SrCuF4 in I4/mcm, Mn substituting for Cu, 1 in 4
functional: r²SCAN
unit-cell edge length a: 5.658 Å
c lattice constant: 10.72 Å
doped-site bond distance d_avg, averaged over the 4 nearest neighbours: 2.047 Å
atomic volume change ΔΩ/Ω0: 1.111 %

ordered Sr0.5Ca0.5MoO4 in I-4m2, neutral oxygen vacancy defect (site 2 of 2), relative to the pure elements, supercell of 36 atoms
functional: HSE06
defect formation energy: 4.79 eV

scheelite-type calcium selenate, neutral oxygen vacancy defect, supercell of 24 atoms
functional: r²SCAN
average nearest-neighbor outward relaxation at the defect site: -0.115 Å
largest host-atom relaxation distance: 0.213 Å

Ca2ZnNAs in P21/m, (010) facet, 7.6 Å slab
functional: PET-OMAD-S+D3(BJ) (machine-learned potential)
surface energy: 1.40 J m-2

Ag2SiSeTe2 in Cm, tin dopant on a silicon site, 1 in every 6 substituted
functional: PBEsol
theoretical ε(lowest unoccupied) − ε(highest occupied): 0.107 eV

clinoenstatite-type magnesium metagermanate, sulfur dopant on an oxygen site (site 2 of 3), 1 in every 24 substituted
functional: optB88-vdW
remark: doubtful: it includes the strain energy of another functional's geometry
energy of substitution: 3.76 eV

CoZnSnO4 in Imma, neutral cobalt vacancy defect, supercell of 28 atoms
functional: HSE06
theoretical ε(lowest unoccupied) − ε(highest occupied): 1.484 eV
cell spin magnetic moment: 9 μB
highest spin moment of any atom: 3.200 μB

Sr4Au2N in I4/mmm, (100) facet, 5.1 Å slab
functional: PBEsol
surface energy: 0.49 J m-2

chalcopyrite cadmium tin diphosphide
functional: HISS
theoretical width of the largest electronic gap close to EF: 1.595 eV
theoretical ε(lowest unoccupied) − ε(highest occupied): 1.595 eV
observed: band gap 1.17 eV (chalcopyrite)

V5Ru2Fe in I4/mmm
functional: SevenNet-0 (machine-learned potential)
wavenumber of the lowest-lying optical phonon at the Brillouin zone centre (negative if imaginary): 69.06 1/cm

MgHg2STe2 in Cm
functional: DD-RSH-CAM
theoretical width of the largest electronic gap close to EF: 0.990 eV
theoretical ε(lowest unoccupied) − ε(highest occupied): 0.990 eV

Li2ZnSiS4 in C2
functional: HSE06
E_onset (α = 10 μm⁻¹): 5.197 eV
R(589 nm): 14.79 %
589 nm refractive index: 2.250
imaginary part of the refractive index at 589 nm: 0.000
193 nm refractive index: 3.058
imaginary part of the refractive index at 193 nm: 1.393

Zr2TiO6 in P42/mnm, (100) facet, 4.8 Å slab
functional: HSE06
surface energy: 0.96 J m-2

GeScBiTe4 in I-4m2
functional: vdW-DF3-opt1
average volume per atom: 31.1 Å³/atom

OsSbTe in P21/c, (100) facet, 12.1 Å slab
functional: optB88-vdW
valence band maximum below the vacuum level: 4.81 eV

RaCd2As2 in P-3m1
functional: r²SCAN+rVV10
me*: 0.05 m_0

Pt5Cu3 in R-3m, palladium dopant on a platinum site (site 2 of 3), dopant: Pd, 20%
functional: LDA
density of states N(E) averaged over approximately EF ± 0.4 eV: 0.689 states/eV per atom

CuGePSe in R3m, (11-20) facet, 9.6 Å slab
functional: HSE06
theoretical energy band gap: 0.64 eV

skutterudite ThPt4Ge12, neutral germanium vacancy defect, relative to the pure elements, supercell of 34 atoms
functional: PBEsol
defect formation energy: 2.04 eV

CsMgTlCl6 in P312, (11-20) facet, 9.9 Å slab
functional: HISS+SOC
E_vac − E_CBM: 4.71 eV

Ba2Sr6Ca in C2/m
functional: r²SCAN
density of states N(E) averaged over approximately EF ± 0.2 eV: 1.290 states/eV per atom

Ba3Ti2MoO9 in P-3m1, neutral barium vacancy defect (site 1 of 2), supercell of 30 atoms
functional: PBEsol+DMFT
maximum PM-phase persistent d-shell moment: 0.414 μB
largest instantaneous d-shell moment m_inst: 1.623 μB

Cd3HgS2Se2 in R3m, (11-20) surface, 10.5 Å film
functional: HSE06
E_vac − E_CBM: 4.33 eV

TlCrO2Cl2 in Pmm2, sheet, 2 layers
functional: r²SCAN
magnetic moment per atom: 0.50 μB per atom

ordered Ba0.75Ca0.25Te in P2/c, neutral argon in an interstitial position, supercell of 32 atoms
functional: r²SCAN
largest host-atom relaxation distance: 0.249 Å

SrCa5Ag6 in P2/m, neutral Sr-on-Ca antisite (site 3 of 3), 24-atom cell, from the pure elements
functional: optB88-vdW
remark: doubtful: it includes the strain energy of another functional's geometry
defect formation energy: 0.20 eV

ordered Sn0.5Si1.5GeC in Pm
functional: r²SCAN
average distance between each Si atom and its closest neighbour: 2.123 Å
average distance between each Ge atom and its closest neighbour: 2.131 Å

SrPd2Al in P63/mmc, neutral aluminum vacancy defect, relative to the pure elements, supercell of 32 atoms
functional: HSE06
remark: doubtful: it includes the strain energy of another functional's geometry
defect formation energy: 2.46 eV

rocksalt indium(II) telluride, ruthenium dopant on an indium site, 1 in every 16 substituted
functional: r²SCAN
unit-cell edge length a: 6.192 Å
doped-site bond distance d_avg, averaged over the 6 nearest neighbours: 2.733 Å
atomic volume change ΔΩ/Ω0: -1.704 %

La3PdAl3Si2 in P31m, neutral nitrogen in an interstitial position, supercell of 27 atoms
functional: r²SCAN
density of states N(E) averaged over approximately EF ± 0.4 eV: 0.418 states/eV per atom

YCo2B2C in I4/mmm
functional: PBEsol
average volume per atom: 10.4 Å³/atom

gamma-Si3N4 in Fd-3m, Pd substituting for Si (6-fold site), 16.7% Pd
functional: PBEsol+DMFT
maximum PM-phase persistent d-shell moment: 0.032 μB
largest instantaneous d-shell moment m_inst: 1.074 μB